DFT results

crystal, space group, system, theory, remark, result
LaIr2Al2, -, "thin film exposing the (100) face, ≈8-Å-thick layer with the outermost Al substituted by Cd, indices in the ordered crystal's lattice basis", GGA-PBEsol, -, average nearest-neighbor distance 2.577 Å; z_max − z_min of the atomic positions 7.656 Å; minimum distance d_min from a substitution site to any atom in the rest of the slab 2.674 Å
(110) Sc4RuPd3 surface, P4/mmm, 11.3-Å-thick slab, r²SCAN, -, average nearest-neighbor distance 2.735 Å; slab thickness between the outermost nuclei 9.276 Å; minimum nearest-neighbour distance 2.613 Å
Tl2Cu2HfS4, C2/m, "(010) surface, 5.6 Å film", r²SCAN, -, average nearest-neighbor distance 2.407 Å; slab thickness between the outermost nuclei 6.388 Å; minimum nearest-neighbour distance 2.204 Å
ordered In0.875Ga0.125Se0.625S0.375, Pm, "ultrathin sheet, 1L", r2SCAN+D3(BJ), -, average nearest-neighbor distance 2.542 Å; z_max − z_min of the atomic positions 5.462 Å; length of lattice vector a 3.923 Å; b lattice parameter 13.60 Å
ZrRh5Al4, -, "thin film exposing the (101) face, ≈9-Å-thick layer with the outermost Al substituted by Ga, indices in the ordered crystal's lattice basis", GGA-PBEsol, -, average nearest-neighbor distance 2.510 Å; z_max − z_min of the atomic positions 8.146 Å; minimum distance d_min from a substitution site to any atom in the rest of the slab 2.461 Å
Cu4MnTe4, I-42m, "(001) surface, 5.9 Å film", GGA-PBEsol, -, average nearest-neighbor distance 2.480 Å; slab thickness between the outermost nuclei 5.041 Å; minimum nearest-neighbour distance 2.443 Å
(010) AgSnCrSe3 surface, Cmcm, 14.4-Å-thick slab, r²SCAN, -, average nearest-neighbor distance 2.562 Å; slab thickness between the outermost nuclei 12.47 Å; minimum nearest-neighbour distance 2.449 Å
(110) La3Ag4Sn2Ge2 surface, C2/m, 12.9-Å-thick slab, r²SCAN, -, average nearest-neighbor distance 2.823 Å; slab thickness between the outermost nuclei 11.34 Å; minimum nearest-neighbour distance 2.565 Å
Pb3SnS3Se, R3m, "(11-20) surface, 10.4 Å film", HSE, -, average nearest-neighbor distance 2.669 Å; slab thickness between the outermost nuclei 8.557 Å; minimum nearest-neighbour distance 2.427 Å
(100) SrSnS2 surface, P2_1/m, 4.2-Å-thick slab, HSE, -, average nearest-neighbor distance 2.698 Å; slab thickness between the outermost nuclei 2.169 Å; minimum nearest-neighbour distance 2.655 Å
Na4TlI5, Immm, "(100) surface, 9.1 Å film", HSE, -, average nearest-neighbor distance 3.114 Å; slab thickness between the outermost nuclei 7.451 Å; minimum nearest-neighbour distance 3.036 Å
(100) Ni3Ge surface, I4/mmm, 3.6-Å-thick slab, r²SCAN, -, average nearest-neighbor distance 2.391 Å; slab thickness between the outermost nuclei 1.916 Å; minimum nearest-neighbour distance 2.389 Å
(0001) TaW2Mo2 surface, R-3m, 4.6-Å-thick slab, r²SCAN, -, average nearest-neighbor distance 2.476 Å; slab thickness between the outermost nuclei 3.140 Å; minimum nearest-neighbour distance 2.411 Å
(100) KTlCu2Cl4 surface, I222, 11.0-Å-thick slab, r²SCAN, -, average nearest-neighbor distance 2.381 Å; slab thickness between the outermost nuclei 10.11 Å; minimum nearest-neighbour distance 2.111 Å
SrCaGa2, Amm2, "(010) surface, 6.2 Å film", GGA-PBEsol, -, average nearest-neighbor distance 2.871 Å; slab thickness between the outermost nuclei 4.324 Å; minimum nearest-neighbour distance 2.573 Å
(100) BaAu2BiSb surface, P4/nmm, 9.9-Å-thick slab, r²SCAN, -, average nearest-neighbor distance 2.894 Å; slab thickness between the outermost nuclei 7.928 Å; minimum nearest-neighbour distance 2.671 Å
(100) LaPtRhGe2 surface, P4/nmm, 8.5-Å-thick slab, r²SCAN, -, average nearest-neighbor distance 2.588 Å; slab thickness between the outermost nuclei 6.915 Å; minimum nearest-neighbour distance 2.400 Å
(100) TiPdNiAu surface, I-4m2, 9.6-Å-thick slab, r²SCAN, -, average nearest-neighbor distance 2.613 Å; slab thickness between the outermost nuclei 7.972 Å; minimum nearest-neighbour distance 2.482 Å
(110) CaZn2Al2 surface, P4/nmm, 8.3-Å-thick slab, r²SCAN, -, average nearest-neighbor distance 2.668 Å; slab thickness between the outermost nuclei 6.722 Å; minimum nearest-neighbour distance 2.492 Å
NbS2F2, P-1, "ultrathin sheet, 2 layers thick", HSE06+D3, -, average nearest-neighbor distance 2.065 Å; z_max − z_min of the atomic positions 10.20 Å; average interlayer distance d 6.164 Å
(100) LaNi4Zn2 surface, I4/mmm, 9.3-Å-thick slab, r²SCAN, -, average nearest-neighbor distance 2.454 Å; slab thickness between the outermost nuclei 8.309 Å; minimum nearest-neighbour distance 2.278 Å
LaAuO3, P21/m, "(100) surface, 7.6 Å film", HSE, -, average nearest-neighbor distance 2.052 Å; slab thickness between the outermost nuclei 6.076 Å; minimum nearest-neighbour distance 1.968 Å
GdPdSb, -, "thin film exposing the (10-10) face, about 8 Å thick, with platinum in place of the outermost palladium", GGA-PBEsol, -, average nearest-neighbor distance 2.716 Å; z_max − z_min of the atomic positions 9.235 Å; minimum distance d_min from a substitution site to any atom in the rest of the slab 2.597 Å
FeAsSe, P21/c, "(110) surface, 11.8 Å film", r²SCAN, doubtful, average nearest-neighbor distance 2.343 Å; slab thickness between the outermost nuclei 12.36 Å; minimum nearest-neighbour distance 2.310 Å
(010) PdNi3 surface, C2/m, 5.2-Å-thick slab, GGA-PBEsol, -, average nearest-neighbor distance 2.402 Å; slab thickness between the outermost nuclei 3.990 Å; minimum nearest-neighbour distance 2.358 Å
RbIF, -, "thin film exposing the (101) face, ≈8-Å-thick layer with the outermost Rb substituted by Cs, indices in the ordered crystal's lattice basis", GGA-PBEsol, -, average nearest-neighbor distance 2.596 Å; z_max − z_min of the atomic positions 6.526 Å; minimum distance d_min from a substitution site to any atom in the rest of the slab 2.689 Å
Hf4AuGaN2, P-6m2, "(11-20) surface, 6.4 Å film", r²SCAN, -, average nearest-neighbor distance 2.271 Å; slab thickness between the outermost nuclei 5.028 Å; minimum nearest-neighbour distance 2.051 Å
TaNbC2, I41/amd, "(001) surface, 4.4 Å film", r²SCAN, -, average nearest-neighbor distance 2.139 Å; slab thickness between the outermost nuclei 2.309 Å; minimum nearest-neighbour distance 2.112 Å
(100) Ta4FeCo surface, I422, 9.0-Å-thick slab, r²SCAN, -, average nearest-neighbor distance 2.496 Å; slab thickness between the outermost nuclei 7.585 Å; minimum nearest-neighbour distance 2.399 Å
(110) ordered Zr0.75Ti0.25Rh surface, P4/mmm, 6.6-Å-thick slab, r²SCAN, -, average nearest-neighbor distance 2.699 Å; slab thickness between the outermost nuclei 4.774 Å; minimum nearest-neighbour distance 2.541 Å
(11-20) RbPbTlBr6 surface, P312, 3.8-Å-thick slab, r²SCAN, -, average nearest-neighbor distance 2.743 Å; slab thickness between the outermost nuclei 3.468 Å; minimum nearest-neighbour distance 2.587 Å
(101) Cu2ZnI4 surface, I-42m, 21.3-Å-thick slab, HSE, -, average nearest-neighbor distance 2.607 Å; slab thickness between the outermost nuclei 20.61 Å; minimum nearest-neighbour distance 2.535 Å